Computed values

BiSbTe<sub>3</sub> (P2/m, No. 10), lithium incorporated on the antimony sublattice (LiSb), atomically ordered alloy / HSE06 hybrid DFT / shortest Li–Te bond length, q = -2: 2.90 Å / off-centre displacement of the Li atom at charge -2: 0.10 Å